Computed values

At the HSE06@PBE level, ordered YIn0.5Ga0.5O3 in P-6m2, No. 187 (at 12 GPa) shows a calculated bandgap of 4.3 eV.

According to DFT (PBEsol), MnNi2Cu2 in I4/mmm, No. 139 has a calculated bandgap of 0.0 eV.